{"formula": "RbKSe", "sg": "Pnma", "case": "start: r²SCAN", "xc": "GW (G0W0 from r²SCAN)", "calculated band gap [eV]": 4.02}